Crystal  Space group  Theory  net spin moment [μ_B/atom]
BC2N  P2221  r2SCAN+D4  0.0
γ-sodium fluoroberyllate  Pnma  r²SCAN  0.0